According to DFT-PBE, orthorhombic ZnSiN2 ((010) plane strained biaxially by +2%, remaining dimensions unchanged) has a minimum optical phonon frequency ω_min at the Γ point (imaginary modes negative) of 133.8 cm-1, a mean electronic dielectric constant ε∞ of 5.252 and a long-wavelength index of refraction (isotropic average) of 2.292. Experimentally, ZnSiN2 (Pna21) has a refractive index of 2.205 (film, at 676.4 nm, along c, TE max guided mode, assumed to be n_z). According to DFT-PBE, Ag6AlSb (space group Pmm2) (uniaxial strain ∥ [010]: +1%) has an a-axis lattice constant of 4.760 Å, a lattice constant b of 6.101 Å, a lattice constant c of 5.120 Å, a crystallographic density Dx of 8.888 g/cm³, a mean nearest-neighbour (NN) spacing of 2.896 Å and a minimum distance from Al to its nearest neighbors of 2.880 Å. At the DFT (r2SCAN) level, TiWC (space group P3m1) shows a formation energy from the elements of -0.53 eV per atom. At the DFT-PBE level, a freestanding sheet of CoTe2 (biaxial in-plane strain ε = +1%) shows an electronic DOS in a window of about ±0.2 eV centered on the Fermi energy of 0.731 states/eV per atom, a total energy per atom referenced to zero strain of 1.533 meV/atom and an avg. in-plane σ2D (tension > 0) of 0.671 N/m. According to PBE+D3(BJ), Sb5Al3P4As4 (space group P1) (remark: doubtful: it relaxed to a cell whose proportions differ from the given one's by over 8%) has a formation energy from the elements of -0.05 eV per atom. At the DFT (r2SCAN) level, ScBa2BiO6 (space group P4/mmm) (P4/mmm order with 67% unlike pairs) shows a crystallographic density Dx of 6.967 g/cm³, a mean nearest-neighbour (NN) spacing of 2.263 Å, an a-axis lattice constant of 5.931 Å and a lattice constant c of 4.232 Å. According to HSE06@PBE, a freestanding sheet of ordered GeS1.5Se0.5 (remark: doubtful: the step to a band edge, which was taken from another method's bands, may not hold here) has a calculated min. direct gap of 0.953 eV. At the PET-OMAD-S (machine-learned potential) level, In3Ga4P7 (space group R3m) shows an average volume per atom of 22.4 Å3/atom. At the PET-MAD-S 1.6 (machine-learned potential) level, YSc2GaN4 (space group Cm) shows a formation energy from the elements of -1.59 eV per atom. According to r²SCAN+D4, Cd3S2Se (space group P-3m1) (remark: doubtful: it includes the strain energy of another functional's geometry) has a formation energy from the elements of -0.72 eV per atom. At the DFT-PBEsol level, Hf4CN3 (space group R-3m) (+3% uniaxial strain along [0001], other dimensions held) (remark: doubtful) shows a total energy per atom referenced to zero strain of 14.69 meV/atom. According to DFT-PBEsol, CdZnSnO4 (space group Pmma) (+3% uniaxial strain along [001]) has a conduction-band effective mass of 0.14 m0.